DFT (PBEsol) gives Pd diffusion along the coincidence interface of Rh(111) with Al-terminated α-Al₂O₃(0001) (domain-matched at 3:1 surface unit cells, 30° twist, Al₂O₃ carrying strains of -2.2% and -2.2%) (remark: the same calculation in r2SCAN missed its lab check; an idealized interface; the cell's two interfaces act on each other across the thin layer) a [-101] diffusion activation energy, migration plus any defect formation of 2.74 eV, a [1-21] diffusion activation energy, migration plus any defect formation of 2.74 eV, an activation energy difference relative to bulk diffusion, along the easiest direction of -1.20 eV and a Q_gb − Q_v + E_seg (minimum over directions, E_seg < 0 for segregation) of -1.39 eV.

r2SCAN meta-GGA gives a regular Si-O bond near the interface of Si4O5N2 on Si(001) (1.4 Å into the amorphous Si4O5N2 from interface 1, total charge 0, reaction: among the atoms of Si-O + H2, a step that breaks H-H and forms Si-H and O-H) (remark: one path at one site in one model; a more direct path may be much lower; the products have a lower arrangement; not checked against measurements) a back-reaction barrier, E_b,rev of 1.15 eV.

binary-encounter-Bethe (BEB) theory on Hartree-Fock orbitals with an ωB97M-V threshold predicts that gaseous Re(OH)4 (name: tetrahydroxorhenium) (remark: not checked against measurements; its ionization threshold is unsure) has a k_ion (Maxwellian electrons, k_BT = 2 eV) of 1.8e-16 m³/s.

HSE06 on r²SCAN geometries gives an In atom (bonded to 6 O at 2.04 to 2.32 Å) in amorphous In-Ga-Zn-O (In:Ga:Zn = 3:2:1) (defect-free, melt-quenched sample 8) (remark: such values missed their lab check, which had only other elements; a learned potential made the glass) a ¹¹⁵In NMR quadrupolar coupling parameter C_Q of -298 MHz.

r2SCAN meta-GGA gives a pair of substitutional Co and F atoms on the Cu sublattice of Cu (copper) (space group Fm-3m) (supercell size: 108 sites) (remark: this method missed its lab check on indium's pairs in Cu and Ag; a lower filling of the d orbitals may be missing) a maximum binding energy among the configurations examined (attraction positive) of 0.065 eV.

DD-r²SCAN gives interstitial O neighboring a missing Si atom in zinc-blende SiGe (alloy with ordered site occupancy, spin-only moment 1 μ_B at charge state -1, 0 μ_B at charge state -2) (remark: the same atoms are lower as another defect; such values missed their lab check) an E(q = -1, R_eq of q = -2) − E(q = -1, R_eq of q = -1) of 0.14 eV, a mean number of phonons emitted (Huang–Rhys factor) on relaxing in charge state -1 from the charge -2 geometry of 9.5, an effective vibrational energy ħΩ of the charge -1 state along the -1/-2 configuration coordinate of 15 meV, an E(q = -2, R_eq of q = -1) − E(q = -2, R_eq of q = -2) of 0.14 eV, a mean number of phonons emitted (Huang–Rhys factor) on relaxing in charge state -2 from the charge -1 geometry of 9.5 and an effective vibrational energy ħΩ of the charge -2 state along the -1/-2 configuration coordinate of 15 meV.

r²SCAN+rVV10 gives hydroxylated α-Al2O3(1-102), with 4.1 terminal OH and 4.1 bridging OH per nm², after replacing 8.2 OH per nm² by Cl (1.22 nm² cell) (remark: a rebuilt layer, which a real surface needn't reach; the starting surface has a lower form) a mean Bader charge before modification of surface Al bonded to 1 Cl of the added atoms of 2.59 e, an avg. Bader partial charge, surface Al carrying 1 added Cl, after modification of 2.57 e, an avg. Al-O back bond length, surface before modification, intact bonds, surface Al with 1 added Cl of 1.927 Å and a mean bond distance from surface Al carrying 1 added Cl to its back-bonded O neighbors, intact bonds, after modification of 1.881 Å.

rev-vdW-DF2 gives Al/Rh-terminated RhAl(110) with one outermost Al atom replaced by Pd a height h of Pd above the top atoms of the bare surface of 0.12 Å, a Δr(Pd) relative to the lattice site of 0.12 Å, a closest palladium–rhodium contact distance of 2.69 Å, a closest palladium–aluminum contact distance of 2.85 Å, a Bader charge on Pd of -0.34 e and a maximum host-atom displacement of 0.14 Å.